Compound & Space group & Method & Electronic density of states near the Fermi level (within about 0.4 eV) [states/eV per atom] & Spin polarisation near the Fermi level [%] & Largest single-site spin moment (m$_{max}$) [μB] \\
\hline
hafnium manganese germanide Hf$_2$Mn$_3$Ge$_4$ & No. 69 & r²SCAN-L & 0.409 & 9.85 & 2.305 \\